First-principles data

compound, symmetry, theory, photon energy at which the direct absorption coefficient reaches 1 μm⁻¹ [eV], calculated absorption onset energy minus bandgap [eV], photon energy at which the direct absorption coefficient reaches 10 μm⁻¹ [eV], absorption coefficient at 589 nm from direct transitions [per μm], maximum theoretical PV efficiency for a 0.5-micrometer-thick absorber (direct absorption only) [%]
C4H10CdCl4F6N2, C2/c, r2SCAN+rVV10 shifted to the HSE06 gap, 5.60, 0.43, 5.87, 0.00, 0.0
ordered AuIn0.5Ga0.5O3, #15, r2SCAN shifted to the HSE06 gap, 3.38, 0.65, 3.85, 0.00, 3.9